Calculated properties

We ran DFT (PBE) on La2ScInO6 in Fm-3m (remark: doubtful) and found that its hole effective mass (harmonic mean over directions) is 0.797 m0. We ran DFT (PBEsol) on ordered Mg0.25Zn0.75O in P3m1 and found that its hole effective mass (harmonic mean over directions) is 0.620 m0. When CuBiBr2I2 in P2/m (P = 6 GPa) is calculated with PBE+D3(BJ) (remark: doubtful), the hole effective mass (harmonic mean over directions) is 0.738 m0. We ran DFT (PBEsol) on wurtzite GaP (+0.8% uniaxial deformation along [11-20]) and found that its hole effective mass (harmonic mean over directions) is 0.255 m0, its total energy per atom referenced to zero strain is 0.494 meV/atom and its uniaxial stress (tension positive) is 1.105 GPa. When unstrained GaP (F-43m) is measured, the hole mass is 0.6 m_e (weighted average). When LaLuAl2O6 in R3 (+1% equibiaxial strain in (0001)) is calculated with DFT (PBE), the hole effective mass (harmonic mean over directions) is 0.972 m0, the total energy per atom referenced to zero strain is 2.707 meV/atom and the average in-plane stress (σ_xx + σ_yy)/2 (tensile > 0) is 4.263 GPa. When Li7VAs4 in C2/c (shear strain of +3.6% between the [100] and [010] directions) is calculated with DFT (PBEsol) (remark: doubtful), the hole effective mass (harmonic mean over directions) is 1.081 m0. We ran PBE+rVV10L on PbSe2O5 in P2_1/c and found that its hole effective mass (harmonic mean over directions) is 1.482 m0. We ran DFT (PBE) on PbSnF2Br2 in P4mm and found that its hole effective mass (harmonic mean over directions) is 1.387 m0. When MoSSe in P-6m2 (+1% uniaxial deformation along [11-20]) is calculated with rev-vdW-DF2, the hole effective mass (harmonic mean over directions) is 0.839 m0, the total energy per atom referenced to zero strain is 0.987 meV/atom and the uniaxial stress (tension positive) is 1.781 GPa. When Ba4SrZr5O15 in Cmmm (+0.75% equibiaxial strain in (001)) is calculated with DFT (PBE) (remark: doubtful), the hole effective mass (harmonic mean over directions) is 1.301 m0. We ran GFN1-xTB (tight binding) on an atomically thin sheet of MoS2 (ε = +3% along the shortest lattice translation, zero transverse strain) and found that its hole effective mass (harmonic mean over directions) is 1.054 m0, its total energy per atom referenced to zero strain is 6.947 meV/atom and its uniaxial membrane stress (negative in compression) is 2.303 N/m. When ZnCd2F2Br4 in P4/mmm is calculated with DFT (PBEsol) (remark: doubtful), the hole effective mass (harmonic mean over directions) is 1.151 m0.